DFT results

A neutral scandium-on-gallium antisite (site 2 of 3) in Ga$_5$InSc$_6$ (Immm) (supercell size: 24 atoms) was studied in N12, where its density of states N(E) averaged over approximately E$_F$ ± 0.4 eV equals 0.792 states/eV per atom. Within DFT (PBEsol), a neutral platinum vacancy defect (site 1 of 2) in Ba$_2$GePt$_6$Sn (C2/m) (30-atom cell, μ$_i$ = μ$_i$(pure element)) is found to have a ΔE$_f$ of 0.73 eV. An indium dopant on a hafnium site (site 2 of 2) in ordered Hf$_{0.75}$Zr$_{0.25}$O$_2$ (I$\bar{4}$2m) (1 out of 12) was studied in hybrid DFT (HSE06), where its theoretical largest E$_g$ near the Fermi energy equals 5.816 eV and its theoretical HOMO-LUMO gap equals 0.000 eV. IrV$_9$ (C2/m) was studied in PET-OMAD-S (machine-learned potential), where its volume per atom equals 13.0 Å3/atom.